Compound	Space group	System	Method	Remark	Result
Ge2Ni3Si2Zr	Pm, monoclinic	-	DFT (PBEsol)	-	density of states within about 0.2 eV of the Fermi level 0.424 states/eV per atom; shear modulus (Hill average) 49.29 GPa; Young's modulus (Hill average) 132.2 GPa; Poisson's ratio (Hill average) 0.341; longitudinal speed of sound in a polycrystal 5.397 km/s; transverse speed of sound in a polycrystal 2.652 km/s
B2NSb	R3m, rhombohedral	-	rev-vdW-DF2	-	density of states within about 0.2 eV of the Fermi level 0.146 states/eV per atom
LaRu2Si	Cmcm, orthorhombic	at 4 GPa	r2SCAN meta-GGA	-	density of states within about 0.2 eV of the Fermi level 0.552 states/eV per atom
As2Ga2S3Te3	R3m, rhombohedral	+1% biaxial strain in the (0001) plane, other dimensions held	rev-vdW-DF2	doubtful: the average over energy may be far from the value at the Fermi level itself, and can even change the other way	density of states within about 0.2 eV of the Fermi level 0.169 states/eV per atom